{"compound": "tetragonal intermetallic Hf₅VRu₄", "space_group": "P4/mmm", "system": "99Ru nuclear gamma resonance (NGR) spectrum", "method": "r²SCAN", "mean isomer shift against Ru metal [mm/s]": -0.09}